Al3PAs2 in Imm2, orthorhombic, -3% biaxial strain in the (001) plane by rev-vdW-DF2 → theoretical energy band gap 1.15 eV
Sr4IrAu in P4/mmm by LDA → D(E) averaged from about 0.4 eV below to about 0.4 eV above EF 0.372 states/eV per atom